At the HSE06 hybrid DFT level, AgIn2BiS2 [I-4m2] shows a density of states N(E) averaged over approximately EF ± 0.2 eV of 0.099 states/eV per atom.